Calculated properties

Formula, Space group, Method, Density of states N(E) averaged over approximately E_F ± 0.2 eV [states/eV per atom]
Ag2CuSn, Amm2, r2SCAN, 0.268